Compound, Case, Theory, Remark, IR intensity per cell from the dynamic dipole normal to the surface [km/mol]
"SiO2(101) (α-cristobalite, 4.9 single silanols/nm²)", "band of the bend of OH bonded to Si (mixed with the bend of OH bonded to Ga; the lower in wavenumber of 2 such; 2 modes per cell) at the reacting site before the step Ga-O-H* + HfCl4 → Ga-O-HfCl3* + HCl (earlier: GaMe3 binds at O-H and loses Me as CH4, then H2O replaces the grafted group's Me with OH, releasing CH4 (twice)), 1.6 nm² cell", r²SCAN+rVV10, not checked against measurements, 55